DFT results

[r2SCAN meta-GGA] Sb2SeTe2, sheet, +1.2% biaxial strain in its plane: IP = 5.2 eV
[PBE0@PBE] HfZrS4, sheet, +3% uniaxial strain in its plane, at right angles to a shortest lattice vector: IP = 7.3 eV